[optB88-vdW//r2SCAN+rVV10] amorphous Al2O3 surface bearing 7.2 OH groups per nm², reaction O-[C3H9Si]* + AlMe2(OiPr) → O-AlMe(OiPr)* + [C3H9Si]Me (AlMe2(OiPr) = isopropoxodimethylaluminium) at a full inhibitor layer of (dimethylamino)trimethylsilane (bound by SiMe3(NMe2) + H* → SiC3H9* + C2H7N; 2.7 per nm²), less one molecule per cell,, 1.11 nm² cell (remark: not checked against measurements; one patch of a glass that a learned potential made; the slab has a lower form): E(adsorbed products) − E(separated reactants) = -1.32 eV, ΔE, separated reactants → separated products = -0.66 eV
[HSE06 on r2SCAN geometries] InP (F-43m) with Bi on 6.25% of the P sites (1.2×10²¹ cm⁻³), periodic array of neutral dopants, at the undoped r2SCAN+rVV10 lattice, no spin-orbit coupling (remark: this method missed its lab check): calculated bandgap shift upon doping, measured between the host-like band edges = -0.182 eV